First-principles data

HSE06 on r²SCAN geometries gives a Zn atom (neighbours O at 1.91, 1.95, 1.98 and 2.02 Å; nearest metal Zn at 2.66 Å; 3.19 Å from the defect) at an O vacancy (charge +2; the missing O was bonded to 2 In and 2 Zn; nearest metals In at 2.2 Å, Zn at 2.2 Å, In at 2.4 Å, Zn at 2.5 Å and Zn at 3.2 Å) in a-In-Zn-O (cation ratio In:Zn = 1:5) (remark: such values missed their lab check; a learned potential made the glass; the structure isn't a minimum in HSE06) a C_Q(⁶⁷Zn) of 22.8 MHz and a η (EFG) of 0.59.

r²SCAN+rVV10 gives a ferroelectric Pca2_1 ZrO₂(111) film sandwiched between Ru(0001) electrodes under short-circuit conditions (6 cation planes thick, hcp Ru strained to fit the film, abrupt single-domain model, polarization counted from cubic fluorite, with 1/2 O removed and 1/2 F added for each outermost cation at its top interface, polarized away from the top interface, at the interface that the polarization points away from) (remark: not checked against measurements) a number of contacts per unit area between film F and electrode Ru atoms of 2.2 per nm², a shortest distance from a film fluorine atom to an electrode ruthenium atom of 2.09 angstrom, an avg. contact length, film F to electrode Ru of 2.09 angstrom, a number of contacts per unit area between film O and electrode Ru atoms of 6.6 per nm², a shortest distance from a film oxygen atom to an electrode ruthenium atom of 2.09 angstrom and an avg. contact length, film O to electrode Ru of 2.26 angstrom.

r²SCAN+rVV10 predicts that a shorted capacitor of wurtzite Al₀.₆₇Sc₀.₃₃N (0001) on Mo(110) and under Al(111) (8 cation planes thick, ordered alloy with zigzag chains of the rarer cation, bcc Mo and fcc Al strained to fit the film, abrupt single-domain model, at the top electrode) (remark: this method missed its lab check; an electrode reconstructed; includes any change in the interface's bonding) has a change in the interfacial barrier EC − EF on ferroelectric switching (P away from minus toward the electrode) of -0.09 eV and an effective screening length λ_eff of -0.004 angstrom.

LAK on r²SCAN geometries predicts that an In atom (bonded to 5 O; 3.83 Å from the defect) at an O vacancy (charge 0; the missing O was bonded to 1 In and 2 Zn; nearest metals Zn at 1.6 Å, Zn at 1.6 Å, In at 1.8 Å, In at 3.1 Å and In at 3.6 Å) in a-In-Zn-O (cation ratio In:Zn = 5:1) (remark: such values missed their lab check, which had only other elements; a learned potential made the glass; the sign means little, as η is near 1) has a ¹¹⁵In NQCC (C_Q) of 149 MHz.

one-shot HSE06 on r²SCAN+rVV10 orbitals and geometries gives a freestanding Hf₀.₅Zr₀.₅O₂ membrane with (001) faces and 8 cation layers, derived from the tetragonal P42/nmc polymorph (indexed with a = 3.6 Å, b = 3.6 Å, c = 5.2 Å, Hf and Zr on alternating planes, each surface with 2 × (2 F in place of one O) per 26 Å²) (remark: not checked against measurements; it may have no barrier to the lower form; only metastable; the k-mesh can miss a band edge) an electron affinity χ referenced to the bulk CBM on the side with the higher vacuum level of 3.48 eV and an electron affinity (EA) based on the bulk conduction band edge, on the side where the vacuum level is lower of 3.44 eV.

r²SCAN on HSE06 geometries predicts that chromium at the gallium position (Cr_Ga) in 3C-GaP (charge 0, spin 3/2, about C3v symmetry, nucleus: Ga with 4 P at 2.35 to 2.36 Å, 3.96 Å from the atom with the most spin, mean of 3 alike) has a Voronoi spin population of the atom of 0.024 electrons.

HISS predicts that a fluorine vacancy (V_F) in alpha-CaF₂ (spin-polarized, total moment 0 μB at charge state +1 and 1 μB at charge state 0) (remark: such values missed their lab check) has a spectral width of the emission at T = 0 K (h⁺ capture, initial q = 0) of 0.65 eV.

r²SCAN+rVV10 gives non-polar orthorhombic (Pbcn) Hf0.5Zr0.5O2 with Al on 6.25% of the cation sites and Cl on 3.12% of the anion sites (stress-free, one quasi-random Hf15Zr15Al2O62Cl2 cell) (remark: not checked against measurements) a shortest pseudocubic lattice parameter of 4.997 angstrom, an intermediate pseudocubic lattice parameter of 5.161 angstrom and a longest pseudocubic lattice constant of 5.596 angstrom.

DD-r²SCAN predicts that calcium at the lanthanum position (Ca_La) in rhombohedral perovskite LaAlO₃ (global-minimum configuration found for each charge state) (remark: rough, as the host's stress is far from linear; the supercell may bias an open shell's anisotropy; not checked against measurements) has a lowest principal value of the force dipole tensor at defect charge q = 0 (positive when it dilates the crystal) of -6.8 eV, a second-largest principal component of the elastic dipole tensor for charge state 0 (positive if the defect expands the lattice) of -0.8 eV and a largest principal value of the elastic dipole tensor in charge state 0 (positive for lattice expansion) of 1.0 eV.

PBEsol on HSE06 geometries gives bromine at the oxygen position (Br_O) in monoclinic HfO₂ (charge 0, spin 1/2, on the O site with 3 Hf at a mean 2.08 Å, about C1 symmetry, nucleus: Hf with 7 O at 2.05 to 2.24 Å, 3.47 Å from the atom with the most spin) a Voronoi spin population of the atom of 0.015 electrons.

HSE06-D3(BJ) on r²SCAN+rVV10 geometries predicts that a bilayer of H-MoSeTe (Se-Mo-Te from the bottom) in AbA AcA stacking (stacking written from the bottom layer up, anion sites capitalized) (remark: not checked against measurements; sensitive to the layer spacing, which this method didn't relax) has a ΔE_tot w.r.t. AbA BaB stacking of 159.11 meV per unit cell.

harmonic transition-state theory on r²SCAN+rVV10//rev-vdW-DF2 predicts that (CH₃)₂NNH₂(ads) → CH₃N(CH₂)NH₂(ads) + H(ads) on Ru(0001) with 1.3 nm⁻² of preadsorbed 1,5-cyclooctadiene (1.59 nm² cell, cod: 1,5-cyclooctadiene) (remark: the same calculation in rev-vdW-DF2 missed its lab check on clean surfaces' barriers; may be too fast, as any rise to the separated fragments isn't counted) has a log10 of the forward rate coefficient in s⁻¹ at 200 °C of 7.4, a log10 of the forward rate coefficient in s⁻¹ at 300 °C of 8.3 and a log10 of the forward rate coefficient in s⁻¹ at 400 °C of 9.0.

RPBE predicts that Pd2Si [P-62m] (Fe2P-type structure, in tension along [0001], other stresses relaxed) has a true tensile stress at 1% strain of 0.60 GPa, a true tensile stress at 2.5% strain of 1.57 GPa, a true tensile stress at 5% strain of 3.25 GPa, a true tensile stress at 7.5% strain of 4.88 GPa and a true tensile stress at 10% strain of 6.93 GPa.

DFT-r2SCAN gives a Ga vacancy near the SiO₂ interface on both polar faces of GaN (GaN side of interface 2, the N-face (0001̄) of GaN facing SiO₂, 1.2 Å in, 4 N neighbours) (remark: one site in one model; includes a wider rearrangement of the stack; not converged with the cell's size; the same calculation in HSE06 missed its lab check) a (+3/+2) charge transition level above the VBM of GaN of 0.44 eV, a (+2/+1) charge transition level above the VBM of GaN of 0.85 eV and a (+1/0) charge transition level above the VBM of GaN of 1.02 eV.

r²SCAN on HSE06 geometries gives beryllium at the carbon position (Be_C) in 4H-SiC (4H polytype, charge +3, spin 1/2, on the quasi-cubic site of C, about C1 symmetry, nucleus: Be with 3 C at 1.83 to 1.84 Å and 6 Si at 2.24 to 2.37 Å, part of the defect, 3.9 Å from the atom with the most spin) a ⁹Be Fermi contact parameter of -13.1 MHz, an axial hyperfine constant (A∥ − a_iso)/2 of the ⁹Be nucleus of -1.73 MHz, a ⁹Be quadrupole coupling constant of -0.23 MHz and a Voronoi spin population of the atom of 0.101 electrons.

transition-state theory on HSE06-D3(BJ)//r²SCAN+rVV10 with a ωB97M-V cluster correction gives the reaction Si2H6(g) → SiH3* + SiH3* (dissociative adsorption; SiH3 goes to the Ge atom and SiH3 to the Sn atom) at neighbouring atoms of two dimers in one row (bare Ge and bare Sn) on otherwise H-passivated Ge(001)-2×1 surface (surface supercell of 2.56 nm²) (remark: r2SCAN+rVV10 missed its lab check on barriers; a lower path may exist) a log rate (base 10, s⁻¹ per free site) with the gas at 1 Torr as the initial state, at 300 °C of -2.7, a log rate (base 10, s⁻¹ per free site) with the gas at 1 Torr as the initial state, at 400 °C of -2.2, a log rate (base 10, s⁻¹ per free site) with the gas at 1 Torr as the initial state, at 500 °C of -1.7, a log10 of the surface reaction rate constant in s⁻¹, starting from the adsorbed state, at 300 °C of 3.1, a log10 of the surface reaction rate constant in s⁻¹, starting from the adsorbed state, at 400 °C of 4.4 and a log10 of the surface reaction rate constant in s⁻¹, starting from the adsorbed state, at 500 °C of 5.3.

PBEsol on HSE06 geometries gives Be on B's site next to C on N's site in h-BN [P63/mmc] (at the measured lattice, charge +1, spin 1/2, about Cs symmetry) a total spin-up minus spin-down population of the B atoms of 0.03 electrons, a total spin-up minus spin-down population of the Be atoms of 0.01 electrons, a total spin-up minus spin-down population of the C atoms of -0.04 electrons and a total spin-up minus spin-down population of the N atoms of 1.00 electrons.

LC-ωPBE-D3(BJ)/SMD//B3LYP-D4 with no outer waters gives the aqueous conversion of [Cr(C2H5O7P2)(OH)(H2O)3]⁻ (octahedral, quartet, ligand bound by 2 phosphoryl O, protonated at alcohol O and phosphoryl O) to [Cr(C2H4O7P2)(H2O)4]⁻ (octahedral, quartet, ligand bound by 2 phosphoryl O, protonated at alcohol O) (balanced by liquid water; ligand, in any protonation state: 1-hydroxyethane-1,1-diphosphonate) (remark: not checked against measurements) a ΔG°(25 °C) of 6.3 kJ mol⁻¹.

LAK with a full core hole on r²SCAN geometries gives an O atom (neighbours Ga at 1.80 Å (which has 4 O), Zn at 1.89 Å (4 O), Zn at 1.98 Å (4 O)) in a-Ga-Zn-O (cation ratio Ga:Zn = 1:5) (defect-free, melt-quenched sample 3, broadened by 1 eV, energy scale aligned to the experimental peak of ZnO) (remark: such values missed their lab check; a learned potential made the glass) an oxygen K-edge XAS onset (0.25 Mb cross-section threshold) of 531.95 eV, a spectral centroid Ec of the oxygen K-edge absorption in the range 528 to 548 eV of 538.50 eV, an energy of the 1st of 2 peaks in the oxygen K-edge X-ray absorption spectrum of 536.3 eV and a photon energy of O K-edge absorption peak 2 of 2 of 544.9 eV.

DFT-HSE06 gives Si on Zr's site next to Ti on Zr's site in monoclinic ZrO2 [P21/c] (charge +1, spin 1/2, about C1 symmetry, nucleus: Zr with 7 O at 2.02 to 2.46 Å, 2.12 Å from the atom with the most spin) (remark: a lower, rearranged state exists; the isotropic part is numerically unsure by about 3 MHz; the isotropic part lacks core polarization) a smallest-magnitude principal value of the ⁹¹Zr hyperfine tensor of 11.8 MHz, a zirconium-91 principal hyperfine coupling (intermediate in magnitude) of 12.8 MHz and a largest-magnitude principal value of the ⁹¹Zr hyperfine tensor of 14.5 MHz.

LC-ωPBE-D3(BJ)/SMD//B3LYP-D4 predicts that the breaking of the Si-N bond in a cluster model of SiCN, Si(CH₃)(OH)₂-NHSiH₃, on reaction with H₂PO₄⁻ in the aqueous phase (plus 3 explicit H2O, etchant conc. 1 M, proceeding associatively) (remark: this method missed its lab check; the change with temperature is unreliable; ωB97M-V's Si-N barriers are far below those from measured etch rates) has a log10(k_Eyring/s⁻¹) per bond at 80 °C with 1 mol/L etchant of 1.4 and a log10(k_Eyring/s⁻¹) per bond at 160 °C with 1 mol/L etchant of 1.4.

r²SCAN with HSE06 band edges predicts that an interstitial argon atom (Arᵢ) in α-AlF₃ [R3̄c] (each chemical potential set to the energy per atom of the pure element) (remark: a lower state may be missing; not checked against measurements) has a formation energy ΔEf with the Fermi level at the center of the bandgap of 3.62 eV and a most stable charge state with the Fermi level at midgap of 0.00 e.

r²SCAN with semicore states gives an O atom (bonded to 1 In and 3 Zn at 1.94 to 2.14 Å) in amorphous In-Zn oxide (In:Zn = 1:2) (defect-free, quenched sample 5) (remark: such values missed their lab check; a learned potential made the glass) an oxygen-17 quadrupolar coupling C_Q of -1.25 MHz.

HSE06-D3(BJ)//r²SCAN+rVV10 gives the reaction In(CH3)2* → InCH3* + CH3(g) (desorption of a radical) at a surface P atom on otherwise uncovered (110) surface of InP (surface supercell of 1.47 nm²) (remark: not checked against measurements; includes a rearrangement of the surface) a desorption energy (E_des) of 2.44 eV.